First-principles data

When ordered Mg0.5Cd0.25Zn0.25S [No. 6] is calculated with DFT-PBE, the atomic volume is 23.1 Å3/atom.